We ran r2SCAN on the CaSb2 (100) surface in Cmcm (11.4 Å slab) and found that its DOS within ~0.2 eV of EF is 0.451 states/eV per atom.
When the FeB-type MnB (001) surface in Pnma (4.1 Å slab) is calculated with rev-vdW-DF2 (remark: doubtful), the DOS within ~0.2 eV of EF is 0.436 states/eV per atom, the spin polarisation of the electronic states near the Fermi level is 39.39 % and the highest spin magnetic moment among all atomic sites is 2.726 Bohr magnetons.
We ran PBEsol on the (100) surface of D022 NbPd3 in I4/mmm (3.9 Å film) and found that its DOS within ~0.2 eV of EF is 1.180 states/eV per atom.
When PdNiGe in P4/nmm is calculated with r2SCAN, the DOS within ~0.2 eV of EF is 0.155 states/eV per atom.
When FeBr2 (P-3m1) is measured, the ordered moment is 4.2 μB (for Fe, 4.2 K). We ran LDA (VWN) on CdI2-type FeBr2 in P-3m1 and found that its DOS within ~0.2 eV of EF is 1.016 states/eV per atom, its average Fermi velocity is 1.095 10⁵ m/s, its spin polarisation of the electronic states near the Fermi level is -100 % and its highest spin magnetic moment among all atomic sites is 3.451 Bohr magnetons.
When the NiPd (11-20) surface in R-3m (8.1 Å slab) is calculated with PW91, the DOS within ~0.2 eV of EF is 1.689 states/eV per atom, the spin polarisation of the electronic states near the Fermi level is -74.41 % and the highest spin magnetic moment among all atomic sites is 0.957 Bohr magnetons.
When TiNbCN in P4/mmm is calculated with PBEsol, the DOS within ~0.2 eV of EF is 0.374 states/eV per atom and the average Fermi velocity is 7.302 10⁵ m/s.
We ran PBE on the PtSi2C2Sn (010) surface in Imm2 (4.8 Å slab) and found that its DOS within ~0.2 eV of EF is 0.314 states/eV per atom.